* gaseous VMe4⁻, triplet, anion of: tetramethylvanadium: ωB97X-D3(BJ) distance from central V to ligand C 2.114 angstrom, C-V-C bond angle (min.) 109 °, largest ∠C–V–C 110 °
* gaseous VMe4, name: tetramethylvanadium: ωB97X-D3(BJ) distance from central V to ligand C 2.005 angstrom, C-V-C bond angle (min.) 106 °, largest ∠C–V–C 111 °
* gaseous VEtCl3⁺, singlet, cation of: trichloro(ethyl)vanadium: ωB97X-D3(BJ) distance from central V to ligand C 1.949 angstrom, distance from central V to ligand Cl 2.059 angstrom, C-V-Cl bond angle (min.) 105 °, largest carbon–vanadium–chlorine bond angle 106 °, Cl-V-Cl bond angle (min.) 113 °, largest ∠Cl–V–Cl 114 °